Simulation summary

We ran r2SCAN+rVV10 on the reaction GeH4(g) + H* → GeH3* + H2(g) (exchange with a surface group; the two bonds swap partners) at a surface Si atom on H-covered Si(001)-2×1, strained by −3.0% in its plane (2.22 nm² cell) and found that its zero-point correction to Ea from the adsorbed state is -0.10 eV, its ZPE correction to the transition state energy, referenced to the separated reactants is -0.07 eV, its zero-point correction to E_ads before reaction is 0.03 eV and its ZPE contribution to the overall reaction energy, with reactants and products both at infinite separation is -0.10 eV.

We ran r2SCAN+rVV10 on the reaction O-SiCl3* + H2O + H2O → O-SiCl2(OH)* + HCl + H2O (co-reactant's ligand exchange; following O-H* + SiCl4 → O-SiCl3* + HCl; the grafted Si is bonded to one O of the surface) on α-cristobalite SiO2(101) with 4.9 single silanols per nm² (1.63 nm² cell) and found that its zero-point correction to Ea from the adsorbed state is -0.06 eV, its ZPE correction to the transition state energy, referenced to the separated reactants is 0.18 eV, its zero-point correction to the co-adsorption energy of both molecules before reaction is 0.24 eV and its ZPE contribution to the overall reaction energy, with reactants and products both at infinite separation is -0.05 eV.

When the etch step (*Si)2GeF2 + HF(g) → (*Si)GeF3 + *SiH (HF breaking the Ge-Si back bond; once the site has reacted with 1 F2) on Si0.5Ge0.5(100)-(2×1), with one F on each dimer atom (at a site where one Ge atom starts bonded to F at 1.72, F at 1.77, Si at 2.39, Si at 2.40 Å, 1.22 nm² cell) is calculated with r2SCAN+rVV10 (remark: one random arrangement of the alloy), the zero-point vibrational energy correction to the barrier from the adsorbed state is -0.14 eV, the ZPE correction to the transition-state energy (vs. separated reactants) is -0.07 eV, the ΔZPE of adsorption before reaction is 0.08 eV and the zero-point contribution to the reaction energy, referenced to the separated reactants and taken to the product is 0.02 eV.